Calculated properties

ordered ScSn0.5Ge0.5SbTe4 (space group #6) / LDA (remark: doubtful: it includes the strain energy of another functional's geometry) / energy relative to the composition-weighted average of ScSnSbTe4 and ScGeSbTe4 in their R3m forms: 3.613 meV atom⁻¹